Simulation summary

Compound	Space group	Method	Number of 4d electrons per molybdenum atom in filled states	Mo 4d-band center vs. E$_{F}$ (occupied states) [eV]	Number of 3d electrons per cobalt atom in filled states	Co 3d-band center vs. E$_{F}$ (occupied states) [eV]	Number of 5d electrons per iridium atom in filled states	Ir 5d-band center vs. E$_{F}$ (occupied states) [eV]
orthorhombic Mo$_{2}$CoIr$_{5}$	Amm2, no. 38	DFT (r2SCAN)	5.2	-3.70	7.7	-2.73	7.8	-4.03